{"formula": "Hf4CO", "sg": "Cmmm", "xc": "DFT (PBEsol)", "density of states N(E) averaged over approximately EF ± 0.4 eV [states/eV per atom]": 0.455, "energy relative to the I41md ordering [meV/atom]": 4.169}
{"formula": "Mo4Rh8Co3Ru", "sg": "Cm", "xc": "DFT (r2SCAN)", "density of states N(E) averaged over approximately EF ± 0.4 eV [states/eV per atom]": 0.629, "spin polarisation in the vicinity of the Fermi level [%]": 2.97, "highest spin moment of any atom [μB]": 1.701}
{"formula": "Y3P2Bi", "sg": "P-3m1", "case": "at a pressure of 2 GPa", "xc": "DFT (r2SCAN)", "density of states N(E) averaged over approximately EF ± 0.4 eV [states/eV per atom]": 0.209}
{"formula": "W6AgSe8", "sg": "R-3", "case": "on the lattice of Cr6AgSe8", "xc": "DFT (PBEsol)", "density of states N(E) averaged over approximately EF ± 0.4 eV [states/eV per atom]": 0.462, "G_Hill [GPa]": 44.64, "Hill-averaged Young's modulus [GPa]": 123.6, "c11 [GPa]": 216.3, "c12 [GPa]": 124.4, "c13 [GPa]": 152.2}
{"formula": "güggenite (MgCu2O3)", "xc": "DFT (PBEsol)", "density of states N(E) averaged over approximately EF ± 0.4 eV [states/eV per atom]": 0.358}
{"formula": "Hf3NbZn8", "sg": "P3m1", "xc": "DFT (r2SCAN)", "density of states N(E) averaged over approximately EF ± 0.4 eV [states/eV per atom]": 0.800}
{"formula": "FeAu2In", "sg": "Pmmm", "case": "+3% uniaxial strain along [100]", "xc": "HSE03", "density of states N(E) averaged over approximately EF ± 0.4 eV [states/eV per atom]": 0.338, "highest spin moment of any atom [μB]": 3.397, "strain energy Es [meV/atom]": 0.814, "σ (uniaxial, tension positive) [GPa]": 0.947}
{"formula": "LaCrO4", "sg": "I4_1/a", "case": "spin polarisation off", "xc": "DFT (r2SCAN)", "density of states N(E) averaged over approximately EF ± 0.4 eV [states/eV per atom]": 0.764, "ΔE vs. ferromagnetic start [meV per Cr atom]": 415.1}
{"formula": "Ta3Nb2Fe", "sg": "Cmmm", "case": "antiferromagnetic order between adjacent (001) planes", "xc": "hybrid DFT (HSE06)", "density of states N(E) averaged over approximately EF ± 0.4 eV [states/eV per atom]": 0.877, "highest spin moment of any atom [μB]": 2.858}
{"formula": "MnAl2Ga", "sg": "P6_3/mmc", "case": "moments alternating up-down-up-down", "xc": "DFT (PBEsol)", "density of states N(E) averaged over approximately EF ± 0.4 eV [states/eV per atom]": 0.756, "highest spin moment of any atom [μB]": 1.308, "energy relative to the solution from a ferromagnetic initial guess [meV per Mn atom]": 13.61}
{"formula": "Cs2CrClBr5", "sg": "I4mm", "case": "FM ordering", "xc": "r2SCAN+SOC", "density of states N(E) averaged over approximately EF ± 0.4 eV [states/eV per atom]": 1.042, "highest spin moment of any atom [μB]": 2.754, "magnitude of the largest atomic orbital magnetic moment [μB]": 0.019}
{"formula": "V10Ru", "sg": "C2/m", "case": "-1% (001) biaxial strain", "xc": "DFT (r2SCAN)", "density of states N(E) averaged over approximately EF ± 0.4 eV [states/eV per atom]": 1.249, "strain energy Es [meV/atom]": 1.295, "average in-plane normal stress (+ tensile, − compressive) [GPa]": -1.842}